According to DFT (r2SCAN), Ca$_{2}$Y$_{2}$O$_{5}$ (P2$_{1}$/m) has a D$_{calc}$ of 4.48 g/cc, a formation energy with respect to competing phases of 65 meV/atom and an atomization energy per atom of 6.47 eV/atom. According to DFT (r2SCAN), BaNiTe3 (P-1) has a cell volume per atom of 33.1 Å³ per atom. According to DFT (r2SCAN), magnesium metagermanate (MgGeO$_{3}$) (C2/m) has an electronic part of the relative permittivity at the r²SCAN level of 3.18. According to r2SCANh, SrCa$_{2}$LaMnFeNb$_{2}$O$_{12}$ (Cc) has a cell volume per atom of 12.5 Å³ per atom.